First-principles data

When an O vacancy in amorphous In-W oxide (In:W = 14:1) (mean over 9 sites with 4 In around the O site) is calculated with HSE06 hybrid DFT (remark: a learned potential made the glass; probably too shallow; leaves out levels buried in the valence band; some of its traps are shallow in r2SCAN, and may ionise in a larger cell), the filled Kohn-Sham defect level relative to the conduction band minimum (charge 0) is -0.97 eV.
When an O atom (bonded to 3 In and 1 Ga; 2.54 Å from the defect) at an O vacancy with one H 2.0 Å away (charge -1; as H on metal; the missing O was bonded to 1 In and 2 Ga; the metals nearest to the vacant site are In at 1.5 Å, Ga at 2.0 Å, Ga at 2.6 Å, Zn at 3.3 Å and Ga at 3.4 Å) in amorphous oxide with a metal composition of In:Ga:Zn = 2:3:1 is calculated with r2SCAN meta-GGA (remark: not checked against measurements; a learned potential made the glass; it may ionize in a larger cell; metals trap two of the electrons, and in HSE06 such forms are almost never as stable as charge +1; without the cell's charged background, about 0.2 eV higher per unit of positive charge; with the core hole its sign may differ), the initial-state O 1s binding-energy shift (relative to its element's mean in the defect-free film) is -0.13 eV and the initial-state O 1s binding-energy shift (relative to the same atom without the defect) is -0.18 eV.
We ran LAK on r2SCAN geometries on an O atom (bonded to 3 Ga; 3.03 Å from the defect) at an O vacancy (charge 0; the missing O was bonded to 3 Ga; nearest metals Ga at 1.5 Å, Ga at 1.8 Å, Ga at 2.4 Å, Zn at 3.2 Å and Ga at 3.5 Å) in amorphous Ga-Zn-O with Ga:Zn = 5:1 (remark: such values missed their lab check; a learned potential made the glass) and found that its quadrupole coupling C_Q of ¹⁷O is 5.50 MHz.
We ran r2SCAN+rVV10 on the reaction Si-O + H2S → Si-SH + H-O of one molecule with one Si-O bond in hydrogen-free silicon oxycarbide glass with 9 atomic percent carbon (simulated as Si₄₂C₁₀O₆₄) (one 1.68 Å bond in a 125° Si–O–Si bridge, selected for low TS energy, attack at the Si center bearing 3 O and 1 C, leaving O shared by 2 Si, evaluated with the still intact molecule next to the bond) (remark: the glass is a bond-switching model) and found that its distance from the attacked Si to the leaving O is 1.68 Å, its distance from the attacked Si to the molecule's S is 4.55 Å, its distance from the molecule's S to the transferred H is 1.34 Å and its distance from the leaving O to the transferred H is 3.18 Å.